## amorphous InGaZnO4 of low density (4.75 g/cm³), O atom (bonded to 1 In and 2 Ga; 2.85 Å from the defect) at an O vacancy (charge 0; the missing O was bonded to 2 In and 1 Ga; nearest metals Ga at 1.6 Å, In at 1.8 Å, In at 2.4 Å, Ga at 3.4 Å and In at 3.6 Å)
LAK on r2SCAN geometries results
remark: such values missed their lab check; a learned potential made the glass
quadrupole coupling C_Q of ¹⁷O: 4.73 MHz

## a-InGaZnO (In:Ga:Zn = 1:1:2), O atom (bonded to 1 In, 1 Ga and 1 Zn; 3.41 Å from the defect) at an O vacancy (charge +2; the missing O was bonded to 2 In and 2 Zn; nearest metals In at 2.0 Å, Zn at 2.4 Å, In at 2.5 Å, Zn at 3.2 Å and Zn at 3.3 Å)
HSE06 on r2SCAN geometries results
remark: such values missed their lab check; a learned potential made the glass; includes a lasting rearrangement of the glass
quadrupole coupling C_Q of ¹⁷O: 5.89 MHz

## a-InGaZnO (In:Ga:Zn = 1:2:1), O atom (bonded to 3 In and 1 Ga at 1.89 to 2.47 Å), defect-free, melt-quenched sample 4
LAK on r2SCAN geometries results
remark: such values missed their lab check; a learned potential made the glass; the sign means little, as η is near 1
quadrupole coupling C_Q of ¹⁷O: -2.77 MHz

## a-InGaZnO (In:Ga:Zn = 4:1:1), O atom (bonded to 3 In and 1 Ga; 2.87 Å from the defect) at an O vacancy holding one H (charge -1; as H on metal; the missing O was bonded to 3 In and 1 Ga; nearest metals In at 1.6 Å, In at 1.7 Å, In at 2.5 Å, In at 3.3 Å and In at 3.4 Å)
HSE06 on r2SCAN geometries results
remark: such values missed their lab check; a learned potential made the glass; it may ionize in a larger cell; metals trap two of the electrons, and in HSE06 such forms are almost never as stable as charge +1
quadrupole coupling C_Q of ¹⁷O: -1.93 MHz